HSE06+D3(BJ) gives a substitutional Sn impurity at the Se site in 2H-WSe<sub>2</sub> (substitution level 1/16) (remark: doubtful: it includes the strain energy of another functional's geometry) a substitution energy of 3.48 eV.
hybrid DFT (HSE06) gives a substitutional P impurity at the C site (next to 6 Zr) in rhombohedral C4 Hf1 Zr3 (R-3m) (substitution level 1/16) a substitution energy of -0.04 eV.